DFT results

Calculations on B<sub>3</sub>CGa<sub>4</sub>V<sub>8</sub> (R3m) with MS-B86bl yield a density of electronic states g(E) within roughly 0.4 eV on either side of the Fermi level of 0.480 states/eV per atom.
Calculations on a neutral Ga-on-Ni antisite in LaRh2NiGa4 (R-3m) (32-atom cell) with SG4 yield a density of electronic states g(E) within roughly 0.4 eV on either side of the Fermi level of 0.505 states/eV per atom.
With HSEsol, we obtain for TiAl2 (I41/amd) a density of electronic states g(E) within roughly 0.4 eV on either side of the Fermi level of 0.328 states/eV per atom.
With r²SCAN+SOC, we obtain for Ga-site Tl (next to 2 Ga, 6 Zn and 4 Zr) in Ga<sub>3</sub>Zn<sub>3</sub>Zr<sub>2</sub> (Pmmm) (1 out of 12) a density of electronic states g(E) within roughly 0.4 eV on either side of the Fermi level of 0.247 states/eV per atom.